{"formula": "matlockite-type SrFBr", "sg": "P4/nmm, No. 129", "case": "(100)-oriented surface, slab thickness = 10.4 Å", "xc": "PBE", "electron affinity χ [eV]": 1.8}
{"formula": "BiAs2SbSe3Te3", "case": "2D slab", "xc": "revPBE", "remark": "doubtful", "ionization energy [eV]": 5.2}
{"formula": "Si2GeC", "sg": "P-4m2, No. 115", "xc": "r2SCAN", "crystal density [g cm⁻³]": 3.879, "nearest-neighbor distance averaged over all atoms [Å]": 2.075, "Ge–neighbour distance averaged over the 4 closest atoms [Å]": 2.298, "C–neighbour distance averaged over the 4 closest atoms [Å]": 2.001}
{"formula": "Sc4Zr2TiO12", "sg": "R-3, No. 148", "xc": "SevenNet-0+D3(BJ) (machine-learned potential)", "heat of formation [eV atom⁻¹]": -3.4}
{"formula": "cristobalite-type BPO4", "sg": "I-4", "case": "neutral P vacancy, 30-atom cell", "xc": "PBEsol", "average displacement of first-nearest-neighbor atoms away from the defect site [Å]": -0.103, "largest host-atom relaxation distance [Å]": 0.311}
{"formula": "BiSi2NbO8", "sg": "I-4m2, No. 119", "case": "(100)-oriented surface, slab thickness = 3.4 Å", "xc": "PBEsol", "ionization energy [eV]": 6.5}
{"formula": "ZnTe (zinc telluride)", "case": "Cl(Te), on 1 of 16 sublattice sites", "xc": "r2SCAN", "theoretical largest eigenvalue gap in the neighborhood of the Fermi level [eV]": 1.643, "theoretical HOMO-LUMO gap [eV]": 0.000, "observed": "undoped ZnTe (zincblende, F-43m): band gap 2.3 eV"}
{"formula": "ZrCuSiAs", "sg": "P4/nmm, No. 129", "case": "(100)-oriented surface, slab thickness = 7.3 Å", "xc": "PBE", "density of electronic states g(E) within roughly 0.2 eV on either side of the Fermi level [states/eV per atom]": 0.509}